Simulation summary

a free-standing (001) film of 6 cation layers cut from non-polar orthorhombic (Pbcn) ZrO2 (indexed on a 5.0 × 5.6 × 5.2 Å cell, with 2 H2O taken up on each face per 28 Å² cell) was studied in r2SCAN+rVV10 (remark: not checked against measurements; the Pbcn crystal isn't quite a minimum; it may have no barrier to the lower form; only metastable), where its mean Bader charge of the cations in cation layer 1, counted inward from the surface and averaged over the two faces equals 2.70 e, its mean Bader charge of the cations in cation layer 2, counted inward from the surface and averaged over the two faces equals 2.69 e and its mean Bader charge of the cations in cation layer 3, counted inward from the surface and averaged over the two faces equals 2.69 e.